First-principles data

WMo2Ru5 (Fmm2), neutral B interstitial, 32-atom cell
functional: GAM
near-Fermi-level density of states (DOS, window half-width ≈ 0.4 eV): 0.816 states/eV per atom

tetragonal Pd2CuSn (P4/mmm), neutral vacant tin site, calculated in a cell of 32 atoms
functional: r²SCAN
near-Fermi-level density of states (DOS, window half-width ≈ 0.4 eV): 0.378 states/eV per atom

trigonal Mg3Pd4Al2 (P-3m1), neutral aluminum on the palladium site (8-fold site), calculated in a cell of 36 atoms
functional: r²SCAN
near-Fermi-level density of states (DOS, window half-width ≈ 0.4 eV): 0.306 states/eV per atom

rhombohedral CaMg2LaAg4 (R-3m), neutral magnesium on the lanthanum site, calculated in a cell of 32 atoms
functional: HISS
near-Fermi-level density of states (DOS, window half-width ≈ 0.4 eV): 0.437 states/eV per atom

cubic Cr3Al (Pm-3n)
functional: LDA
near-Fermi-level density of states (DOS, window half-width ≈ 0.4 eV): 0.668 states/eV per atom

tetragonal HfZr4Co5 (P4/mmm)
functional: PBEsol
near-Fermi-level density of states (DOS, window half-width ≈ 0.4 eV): 1.018 states/eV per atom

tetragonal Ba2PdAu3Zn4 (P-4m2), substitutional gallium impurity at the gold site (4-fold site), 1 out of 12
functional: r²SCAN
near-Fermi-level density of states (DOS, window half-width ≈ 0.4 eV): 0.457 states/eV per atom

MgLa2Ir4Si3 (C222), Ru substituting for Ir (site 2 of 3), 1 in 12
functional: r²SCAN
near-Fermi-level density of states (DOS, window half-width ≈ 0.4 eV): 0.504 states/eV per atom

tetragonal Ca2PtNiN (P4/mmm), neutral vacant nickel site, calculated in a cell of 30 atoms
functional: PBEsol
near-Fermi-level density of states (DOS, window half-width ≈ 0.4 eV): 0.365 states/eV per atom
spin polarization near the Fermi level: -2.47 %
total magnetization of the cell: 1.294 Bohr magnetons
largest local magnetic moment (spin contribution): 0.416 Bohr magnetons

hexagonal UPt4B (P6/mmm), substitutional copper impurity at the platinum site (next to 2 B), dopant: Cu, 12.5%
functional: PBEsol
near-Fermi-level density of states (DOS, window half-width ≈ 0.4 eV): 1.434 states/eV per atom
spin polarization near the Fermi level: 71.32 %
total magnetization of the cell: 4.267 Bohr magnetons
largest local magnetic moment (spin contribution): 2.022 Bohr magnetons

hexagonal Hf4AlC3 (P63/mmc)
functional: HSE06
near-Fermi-level density of states (DOS, window half-width ≈ 0.4 eV): 0.168 states/eV per atom
shear modulus (VRH average): 148.8 GPa
polycrystalline Young's modulus (Hill): 349.5 GPa
elastic stiffness coefficient c11: 401.9 GPa
elastic stiffness coefficient c12: 80.85 GPa
elastic stiffness coefficient c13: 79.36 GPa

Ta2RhC (R-3m), neutral C vacancy, 28-atom cell
functional: r2SCAN+SOC
near-Fermi-level density of states (DOS, window half-width ≈ 0.4 eV): 0.593 states/eV per atom